Q: What does r²SCAN+U give for SnW(PO4)2 (C2/m)?
A: The absolute value of the spin moment μ$_{S}$ at the W site (SOC included) is 0.90 μ_B.

Q: What does r²SCAN+U give for KInPuCl5 (P-1)?
A: The absolute value of the spin moment μ$_{S}$ at the Pu site (SOC included) is 4.55 μ_B and the net spin moment with SOC is 4.86 μB per formula unit.

Task: estimate the r²SCAN+U result for Rb$_{2}$TlCeCl$_{6}$ (rubidium thallium cerium chloride) (No. 14).
Answer: absolute value of the spin moment μ$_{S}$ at the Ce site (SOC included) 0.98 μ_B and net spin moment with SOC 0.99 μB per formula unit

Task: estimate the r2SCAN meta-GGA result for KMnHfS$_{3}$ (potassium manganese hafnium sulfide) (No. 63).
Answer: absolute value of the spin moment μ$_{S}$ at the Mn site (SOC included) 3.67 μ_B, absolute value of the spin moment μ$_{S}$ at the Hf site (SOC included) 0.18 μ_B and net spin moment with SOC 4.00 μB per formula unit

Q: What does r²SCAN+rVV10 give for RbNiThS$_{3}$ (rubidium nickel thorium sulfide) (No. 63)?
A: The absolute value of the spin moment μ$_{S}$ at the Ni site (SOC included) is 0.84 μ_B.

Q: What does r2SCAN meta-GGA give for the V-Ir-Pt compound VIr$_{2}$Pt (No. 123)?
A: The absolute value of the spin moment μ$_{S}$ at the V site (SOC included) is 1.03 μ_B, the absolute value of the spin moment μ$_{S}$ at the Ir site (SOC included) is 0.18 μ_B and the net spin moment with SOC is 0.68 μB per formula unit.

Q: What does r²SCAN+rVV10 give for CsTlRuO$_{4}$ (cesium thallium ruthenium oxide) (No. 82)?
A: The absolute value of the spin moment μ$_{S}$ at the Ru site (SOC included) is 0.79 μ_B and the absolute value of the spin moment μ$_{S}$ at the O site (SOC included) is 0.16 μ_B.

Task: estimate the r²SCAN+U result for FeScTeO$_{6}$ (No. 102).
Answer: absolute value of the spin moment μ$_{S}$ at the Fe site (SOC included) 4.05 μ_B

Q: What does r2SCAN meta-GGA give for the Hf-Ti-Fe compound HfTi$_{2}$Fe$_{3}$ (No. 123)?
A: The absolute value of the spin moment μ$_{S}$ at the Ti site (SOC included) is 0.30 μ_B.

Q: What does r2SCAN meta-GGA give for Ca$_{2}$MgIrO$_{6}$ (calcium magnesium iridium oxide) (No. 12)?
A: The absolute value of the spin moment μ$_{S}$ at the Ir site (SOC included) is 1.06 μ_B and the absolute value of the spin moment μ$_{S}$ at the O site (SOC included) is 0.15 μ_B.

Q: What does r2SCAN meta-GGA give for V2WCr6 (R-3)?
A: The absolute value of the spin moment μ$_{S}$ at the V site (SOC included) is 1.26 μ_B, the absolute value of the spin moment μ$_{S}$ at the W site (SOC included) is 0.62 μ_B and the absolute value of the spin moment μ$_{S}$ at the Cr site (SOC included) is 2.13 μ_B.

Q: What does r2SCAN meta-GGA give for FePt2 (Cmcm)?
A: The absolute value of the spin moment μ$_{S}$ at the Fe site (SOC included) is 3.38 μ_B, the absolute value of the spin moment μ$_{S}$ at the Pt site (SOC included) is 0.35 μ_B and the net spin moment with SOC is 3.95 μB per formula unit.

Q: What does r2SCAN meta-GGA give for EuAu3In3 (Pmmn)?
A: The absolute value of the spin moment μ$_{S}$ at the Eu site (SOC included) is 6.81 μ_B.

Q: What does r²SCAN+U+rVV10 give for MnNpBr$_{6}$ (manganese neptunium bromide) (No. 148)?
A: The absolute value of the spin moment μ$_{S}$ at the Mn site (SOC included) is 4.54 μ_B, the absolute value of the spin moment μ$_{S}$ at the Np site (SOC included) is 2.89 μ_B and the net spin moment with SOC is 7.88 μB per formula unit.

Task: estimate the r²SCAN+rVV10 result for MnPt$_{3}$Se$_{8}$ (manganese platinum selenide) (No. 166).
Answer: absolute value of the spin moment μ$_{S}$ at the Mn site (SOC included) 3.28 μ_B

Task: estimate the r2SCAN meta-GGA result for YbSrSi4N7 (P63mc).
Answer: absolute value of the spin moment μ$_{S}$ at the Yb site (SOC included) 0.84 μ_B and net spin moment with SOC 0.91 μB per formula unit